Q: What does DFT-r2SCAN give for an O atom (bonded to 3 In at 2.07 to 2.18 Å) in a-InGaZnO4 obtained at a quenching rate of 3 K ps⁻¹ (undefected host, quenched structure no. 2) (remark: such values missed their lab check; a learned potential made the glass)?
A: The ¹⁷O C_Q is 5.25 MHz and the quadrupole asymmetry parameter η is 0.51.